{"compound": "the reaction SiHCl3* → SiCl3* + H* on Co/Si-terminated CoSi(100)", "method": "harmonic transition-state theory on optB88-vdW//rev-vdW-DF2", "remark": "the same calculation in rev-vdW-DF2 missed its lab check on barriers; it probably has a faster way to split; an earlier saddle may be higher; further bonds break past the saddle", "log10 of the backward rate constant in s⁻¹ (300 °C, per site at unit coverages)": 7.6, "log10 of the reaction probability per collision from the gas (300 °C)": 0.0}
{"compound": "hcp calcium", "space_group": "P6_3/mmc", "system": "r2SCAN-optimized geometry", "method": "DFT (r2SCAN)", "product ρλ of resistivity and mean free path (constant mean free path, along a) [×10⁻¹⁶ Ω m²]": 17.9, "product ρλ of resistivity and mean free path (constant mean free path, along c) [×10⁻¹⁶ Ω m²]": 14.1, "product ρλ of resistivity and mean free path (constant mean free path, from the conductivity's mean over directions) [×10⁻¹⁶ Ω m²]": 16.4}
{"compound": "crystalline InGaZnO4 (R3m) at a substitutional Ti doping level of 1.4×10²¹/cm³ (Zn-site fraction 11.1%)", "system": "Ga/Zn layer-ordered crystal, periodic neutral dopants, pristine r2SCAN cell, no SOC", "method": "LAK on r²SCAN geometries", "remark": "not checked against measurements", "Fermi level above the conduction band edge (undoped host with as many electrons in rigid bands) [eV]": 1.309, "density of states at the Fermi level (undoped host with as many electrons in rigid bands) [per eV per cm³]": 2.1e+21}
{"compound": "diamond cubic Si", "space_group": "Fd-3m", "system": "Pt on Si's site, neutral", "method": "r²SCAN + T-matrix", "remark": "not checked against measurements; rough, as its electronic state depends on the k-points; rough, as an atom is too loosely held to be harmonic", "resonant phonon-scattering frequency [THz]": 0.75}
{"compound": "adsorbed NH3 on Mo(110) (cyclopentadienyl precoverage 1.7 nm⁻²)", "system": "simulation cell of 1.75 nm² in the surface plane", "method": "rev-vdW-DF2", "remark": "this method missed its lab check on clean surfaces; the clean surface's cell may differ in width", "change in adsorption energy from the clean surface (positive if weaker) [eV]": 0.20}
{"compound": "bare W(110)", "system": "bis(diethylamino)silane adsorbed, 1.13 nm² cell", "method": "r²SCAN+rVV10", "remark": "crowded by its periodic images", "change in the cell's dipole moment on adsorption (positive if its positive end points outward) [e Å]": 0.85, "change in work function on adsorption [eV]": -1.36, "zero-point correction to the adsorption energy [eV]": -0.02, "harmonic entropy of adsorption (250 °C, 1 bar) [J/(mol K)]": -244}
{"compound": "gas-phase electron-impact dissociative ionization GeCl(OH) + e⁻ → OH⁺ + GeCl + 2e⁻", "method": "B2GP-PLYP-D3(BJ)//ωB97X-D3(BJ)", "remark": "not checked against measurements", "thermochemical threshold energy at 0 K [eV]": 17.38}
{"compound": "transition state for the gas-phase protolysis reaction BCl3 + NH3 → BCl2NH2 + HCl", "system": "singlet-state reaction", "method": "ωB97X-D3(BJ)", "B-Cl distance (breaking bond) [Å]": 2.57, "B-Cl Mayer bond order (breaking bond)": 0.39, "H-N distance (breaking bond) [Å]": 1.24, "H-N Mayer bond order (breaking bond)": 0.47, "B-N distance (forming bond) [Å]": 1.51, "B-N Mayer bond order (forming bond)": 1.06}
{"compound": "wurtzite aluminum nitride", "system": "aluminum-on-nitrogen antisite (AlN), charge +1, spin 3/2, about C3v symmetry, nucleus: Al with 3 N at 1.85 to 1.86 Å and 1 Al at 2.37 Å, 2.37 Å from the atom with the most spin, mean of 3 alike", "method": "hybrid DFT (HSE06)", "quadrupole coupling eQVzz/h of ²⁷Al [MHz]": 8.41, "field-gradient asymmetry η": 0.09, "net spin on the atom (in its Voronoi cell) [electrons]": 0.244, "net s spin on the atom (in its PAW sphere) [electrons]": 0.024, "net p spin on the atom (in its PAW sphere) [electrons]": 0.066, "net d spin on the atom (in its PAW sphere) [electrons]": 0.021}
{"compound": "gas-phase abstraction Ni(tmeda)Cl2 + CH3 → Ni(CH3N(CH2)CH2CH2N(CH3)CH3)Cl2 + CH4", "system": "tmeda: tetramethylethylenediamine", "method": "ωB97X-D3(BJ)", "remark": "spin-contaminated", "activation entropy at 298 K and 1 bar (from separated reactants, doublet path) [J/(mol K)]": -163.0, "zero-point contribution to the activation enthalpy (from separated reactants, doublet path) [kJ/mol]": 5.1}
{"compound": "tetragonal niobium trialuminide (NbAl3)", "space_group": "I4/mmm", "system": "hydrogen hopping between interstitial positions, highest saddle point along the three-dimensional migration path, H with 2 Al in its first coordination shell", "method": "DFT (r2SCAN)", "vibrational energy ħω of H in the fixed host (lower of two modes across the path) [meV]": 92, "vibrational energy ħω of H in the fixed host (higher of two modes across the path) [meV]": 244}
{"compound": "MgAl2O4 in non-crystalline form", "system": "reaction Mg-O + H2O → Mg-OH + H-O of one molecule with one Mg-O bond, at one 2.14 Å bond picked for a low product, with the attacked Mg bonded to 5 O, and the leaving O to 2 Al and 2 Mg at angles of 106°, 116° and 130° to the bond", "method": "rev-vdW-DF2 on r²SCAN+rVV10 geometries", "remark": "barely checked against measurements; a learned potential made the glass; other bonds change too; probably about 0.2 eV too low, to judge by coupled cluster on molecules; the search is unsure in glasses with a metal", "activation barrier (from the molecule's lowest state beside the bond) [eV]": 0.35}
{"compound": "Sr-substituted polar orthorhombic HfO2 with Sr on 6.25% of cation sites and 3.12% of the O sites vacant to compensate it", "system": "(001) thin film under +2% biaxial strain, one quasirandom Hf30Sr2O62 supercell", "method": "DFT (PBEsol)", "remark": "not checked against measurements", "mean static permittivity (at fixed strain)": 25.3, "static permittivity normal to the film (at fixed strain)": 26.0, "mean optical permittivity": 5.00, "static permittivity along the long axis a (at fixed strain)": 22.8, "static permittivity along b (at fixed strain)": 27.2, "static permittivity along the polar axis c (at fixed strain)": 26.0}
{"compound": "neutral Ge atom interacting with a neutral Br atom in vacuum", "system": "most stable electronic state found, E = 0 for the dissociated atoms", "method": "scalar-relativistic Hartree-Fock", "remark": "not checked against measurements", "interaction energy (0.25 Å apart) [eV]": 11331.2, "interaction energy (0.3 Å apart) [eV]": 7346.6, "interaction energy (0.35 Å apart) [eV]": 4888.2, "interaction energy (0.4 Å apart) [eV]": 3418.8, "interaction energy (0.45 Å apart) [eV]": 2450.1, "interaction energy (0.5 Å apart) [eV]": 1782.4}
{"compound": "SiMe2Cl2 adsorbed on bare RuAl(110)", "system": "coverage 1.00 per nm², reacted: split into SiC2H6 (on Ru) and 2 × Cl (on Al and Ru), 2 Si-Cl bonds opened", "method": "vdW-DF2", "remark": "the same calculation in r2SCAN+rVV10 missed its lab check; other products may be lower", "reactive adsorption energy from the gas (negative if exothermic) [eV]": -1.30}
{"compound": "the gas-phase ion-pair formation e⁻ + AlH3(py) → AlH2(py)⁺ + H⁻ + e⁻", "system": "py: pyridine", "method": "B2GP-PLYP-D3(BJ)//ωB97X-D3(BJ)", "remark": "not checked against measurements", "thermochemical threshold energy at 0 K [eV]": 7.98}
{"compound": "CCHCHCHCHC* → CHCHCHCHC* + C* on Ir(111)", "method": "optB88-vdW//rev-vdW-DF2", "remark": "the same calculation in rev-vdW-DF2 missed its lab check", "activation barrier from the adsorbed reactant [eV]": 1.79}
{"compound": "a-SiC:H (42 at.% H, Si40C44H60)", "system": "reaction Si-H + H2O → Si-OH + H2 of one molecule with one Si-H bond, minimum over the sampled bonds of this type", "method": "r²SCAN+rVV10", "remark": "barely checked against measurements; the glass is a bond-switching model; probably about 0.2 eV too low, to judge by coupled cluster on molecules", "transition-state energy (relative to the free gas and the empty glass) [eV]": 1.15}
{"compound": "interstitial H near the interface of amorphous HfO2 on amorphous InGa3Zn2O8", "system": "0.2 Å into the amorphous InGa3Zn2O8 from interface 1, bonded to 1 O at charge +1, bonded to 1 Hf + 1 Zn at charge -1", "method": "hybrid DFT (HSE06)", "remark": "one site in one model; shallow levels aren't counted", "stable charge across the gap of amorphous InGa3Zn2O8 [e]": 1}
{"compound": "OH-terminated amorphous SiO2 (4.1 OH nm⁻²)", "system": "reaction O-H* + Ru(cymene)(chd) → O-Ru(cymene)(chd·H)* (Ru(cymene)(chd) = (1,3-cyclohexadiene)(p-cymene)ruthenium) at a full inhibitor layer of (dimethylamino)trimethylsilane (bound by SiMe3(NMe2) + H* → SiC3H9* + C2H7N; 2.8 per nm²), supercell area 1.45 nm², p_gas = 10 Pa", "method": "transition-state theory on ωB97M-V//r²SCAN+rVV10", "remark": "not checked against measurements; a spectator ligand has slipped on or left its metal; one patch of a glass that a learned potential made; the slab has a lower form; with estimated vibrations", "Arrhenius activation energy of the reaction from the adsorbed state (250 °C) [eV]": 3.32, "log10 of the rate constant of the reaction from the adsorbed state in s⁻¹ (250 °C)": -20.0, "log10 of the reverse rate constant in s⁻¹ (250 °C)": 2.0, "log10 of the forward rate per site in s⁻¹, ignoring the reverse reaction (250 °C)": -27.6}
{"compound": "interstitial O near the interface of amorphous HfO2 on amorphous In3GaZn2O8", "system": "1.8 Å into the amorphous In3GaZn2O8 from interface 1, bonded to 1 Hf + 1 In + 1 O at charge +2, bonded to 2 Hf + 1 Zn at charge -2", "method": "hybrid DFT (HSE06)", "remark": "one site in one model; its depth differs with its charge", "net spin moment (charge state -1) [μB]": 1, "length of the O atom's shortest bond, to Zn (charge state -1) [Å]": 2.086, "intrinsic atomic orbital (IAO) charge of the O atom (charge state -1) [e]": -0.65, "largest Hirshfeld spin of one atom, on O (charge state -1) [μB]": 0.79}
{"compound": "Ru(CH2CHCHCH2)(PhEt) adsorbed on Ru(0001) precovered with 7.5 NH per nm²", "system": "1.59 nm² cell, PhEt: ethylbenzene", "method": "rev-vdW-DF2", "shortest bond from adsorbate Ru to surface Ru [Å]": 2.52, "shortest bond from adsorbate C to surface Ru [Å]": 2.18, "longest Ru-C bond length within the adsorbate [Å]": 2.21, "longest C-C bond length within the adsorbate [Å]": 1.54}
{"compound": "gaseous TeO(OH)⁺", "system": "cation of: hydroxooxotellurium", "method": "ωB97M-V//ωB97X-D3(BJ)", "ground-state spin multiplicity": 1}
{"compound": "an extra Ru atom in phosphosilicate glass with one P to eight Si", "system": "charge +1, Fermi level at mid-gap, mean over cells' lowest sites", "method": "DFT (r2SCAN)", "remark": "not checked against measurements; the glass is a bond-switching model", "solution energy (against bulk Ru) [eV]": 4.29, "solution energy (against a free Ru atom) [eV]": -1.98}
{"compound": "aqueous [Zr(C2H4NO2)(OH)4]⁻", "system": "octahedral, singlet, ligand bound by 1 amine N and 1 carboxyl O; ligand, in any protonation state: glycinate", "method": "ωB97M-V/SMD//B3LYP-D4 with 12 explicit outer waters", "total intrinsic atomic orbital charge on the outer waters [e]": -0.42}
{"compound": "interstitial F in amorphous In-Ga-Zn-O with an In:Ga:Zn atomic ratio of 1:1:2", "system": "at a site where it rests at charge -1 as a fluoride ion, with F bonded to In at 2.15 Å, In at 2.19 Å, Zn at 2.20 Å, In at 2.28 Å, Fermi level at the conduction band minimum, against ½F2", "method": "DFT (r2SCAN)", "remark": "a learned potential made the glass; not checked against measurements; one site in one model", "formation energy (charge -1) [eV]": -2.68}
{"compound": "fragmentation of a free BiF molecule into atomic bismuth and the F⁻ anion upon electron capture", "method": "PBE0-D3(BJ)//ωB97X-D3(BJ)", "remark": "not checked against measurements", "thermochemical threshold energy at 0 K [eV]": 0.64}
{"compound": "single In-for-Al substitution 2.1 Å under the mixed Al–Ni termination of NiAl(110)", "method": "r²SCAN+rVV10 on rescaled rev-vdW-DF2 geometries", "remark": "the same calculation in rev-vdW-DF2 missed its lab check on pure metals", "substitution energy (In taken from gaseous InH3 minus 3/2 H2, Al returned to solid Al) [eV]": -0.38, "segregation energy (from the like site 4.2 Å deep, negative if this site is favored) [eV]": 0.11}
{"compound": "H-covered AlN(0001)-2×2 with N adatoms", "system": "neutral Y atom on Al's site, 1.00 nm² cell", "method": "r²SCAN+rVV10", "mean length of the Y atom's bonds to the host (in the top atomic layer (a covered site)) [Å]": 2.19, "mean length of the Y atom's bonds to the host (in the top atomic layer (a site that bears an adatom)) [Å]": 2.29, "mean length of the Y atom's bonds to the host (in the third atomic layer) [Å]": 2.26, "mean length of the Y atom's bonds to the host (in the fifth atomic layer) [Å]": 2.17}
{"compound": "loss of H2O from gas-phase GaCl(OH2)⁺ to form GaCl⁺", "method": "ωB97M-V//ωB97X-D3(BJ)", "remark": "not checked against measurements", "dissociation energy at 0 K [eV]": 1.55}
{"compound": "fluorinated (-111)-oriented slab of monoclinic ZrO2 with 18.0 × 10¹⁴ fluorine atoms per cm²", "system": "reaction Zr* + 4 F* + 4 HCOOH(g) → Zr vacancy + Zr(HCOO)4(g) + 4 HF(g) at a top Zr atom (originally bonded to already come out onto the surface, 6.4 Å from its site, and has 6 F), after surface restructuring, in a cell of 1.33 nm²", "method": "r²SCAN+rVV10", "remark": "this method missed its lab check on which materials etch; the surface has many rebuilt forms, and lower ones may exist; the surface is metastable, as it has a lower form", "overall reaction energy per atom removed [eV]": 3.26}
{"compound": "clean cation-polar (A) GaAs(111)-2×2 surface", "system": "neutral In atom on Ga's site, 1.66 nm² slab cell", "method": "RPBE//r²SCAN+rVV10", "remark": "r2SCAN+rVV10 missed its lab check", "segregation energy from the fifth atomic layer to the top atomic layer (negative if favourable) [eV]": -0.10, "segregation energy from the fifth atomic layer to the third atomic layer (negative if favourable) [eV]": -0.08}